Computed values

HSE06 predicts that Ti3WCu2 (space group No. 123) has a density of states within about 0.2 eV of the Fermi level of 0.850 states/eV per atom. LDA predicts that K2Na2HgAs2 (space group No. 166) has a computed smallest direct gap of 0.744 eV. r²SCAN gives Sr2Y (space group No. 166) a density of 3.182 g/cm³, a mean distance to the nearest neighbour of 3.938 Å, a lattice constant a of 3.975 Å, a lattice constant c of 30.22 Å and a mean distance from the Y site to its 12 nearest neighbours of 3.957 Å. PBEsol gives LaGaOTe2 (space group No. 29) a hole mass (harmonic mean over directions) of 0.404 m_e.